First-principles data

Within PBEsol on HSE06 geometries, a substitutional calcium impurity at the aluminum site (CaAl) in alpha-Al$_{2}$O$_{3}$ (charge 0, spin 1/2, about C1 symmetry, nucleus: Ca with 6 O at 2.08 to 2.31 Å, part of the defect, 2.15 Å from the atom with the most spin) is found to have a C$_{Q}$(⁴³Ca) of -4.82 MHz and a site spin magnetisation (Voronoi-cell integration) of 0.015 electrons.